Calculated properties

## Hf2TaSe6 [C2/m]
r2SCAN-L results
remark: doubtful: it includes the strain energy of another functional's geometry
heat of formation: -1.25 eV atom⁻¹

## Hf4SnS3Se7 [P3m1]
HSE06+D3(BJ) results
heat of formation: -1.39 eV atom⁻¹

## ZrCuGe [I4/mmm]
r²SCAN results
heat of formation: -0.65 eV atom⁻¹

## InAl3P3Sb [Pm]
GAM results
heat of formation: 0.15 eV atom⁻¹

## FeCu2Al4 [R-3m]
rMS-RPBEl results
remark: doubtful: it includes the strain energy of another functional's geometry
heat of formation: -0.27 eV atom⁻¹

## CsVCl6 [C2/m]
MS0 results
remark: doubtful: it includes the strain energy of another functional's geometry
heat of formation: -1.36 eV atom⁻¹

## Sn5SiGe8 [Cm]
MACE-MPA-0 (machine-learned potential) results
heat of formation: 0.06 eV atom⁻¹

## Li3TaNb2Co3Al3 [Cc]
LDA results
remark: doubtful: it includes the strain energy of another functional's geometry
heat of formation: -0.21 eV atom⁻¹

## NbV6Mo2 [C2/m]
HSE06 results
remark: doubtful: it includes the strain energy of another functional's geometry
heat of formation: -0.05 eV atom⁻¹

## VSn2S6 [R-3]
BEEF-vdW results
heat of formation: -0.51 eV atom⁻¹

## Zr2NbTe6 [C2/m], atomically thin sheet, 1 ML
r²SCAN results
remark: doubtful: it includes the strain energy of another functional's geometry
heat of formation: -0.83 eV atom⁻¹

## BeHfSi [P63/mmc]
GAM results
heat of formation: -0.80 eV atom⁻¹

## Hf3AuCu2Zn3 [P-62m]
LDA results
remark: doubtful: it includes the strain energy of another functional's geometry
heat of formation: -0.30 eV atom⁻¹

## La6Ag3Au [Amm2]
MACE-MPA-0 (machine-learned potential) results
heat of formation: -0.32 eV atom⁻¹

## HgSn3SbP [P21/m]
r²SCAN results
remark: doubtful: it includes the strain energy of another functional's geometry
heat of formation: 0.09 eV atom⁻¹

## Ag3Ga2AlSe6 [I-4]
r2SCAN+D3(BJ) results
remark: doubtful: it includes the strain energy of another functional's geometry
heat of formation: -0.58 eV atom⁻¹

## Cu4Ag2PdIn3Sn2 [Pm]
PBEsol results
heat of formation: 0.03 eV atom⁻¹

## SrAl2S2Se2 [Cccm]
PET-OMAD-S+D3(BJ) (machine-learned potential) results
heat of formation: -1.40 eV atom⁻¹

## Ta5Cu4Ge4 [I4/m]
HSE06 results
remark: doubtful: it includes the strain energy of another functional's geometry
heat of formation: -0.33 eV atom⁻¹

## K2RuBr6 [C2/m]
BLYP results
remark: doubtful: it includes the strain energy of another functional's geometry
heat of formation: -1.02 eV atom⁻¹

## Cs2Bi2O5 [P1]
r²SCAN results
heat of formation: -1.33 eV atom⁻¹

## Sc3CuZn2CdSi2 [Amm2]
PBEsol results
heat of formation: -0.57 eV atom⁻¹

## ScLiHfSe4 [Imma]
PET-MAD-S 1.6 (machine-learned potential) results
heat of formation: -1.70 eV atom⁻¹

## Ca2CdI6 [P-31m]
rVV10 results
heat of formation: -1.62 eV atom⁻¹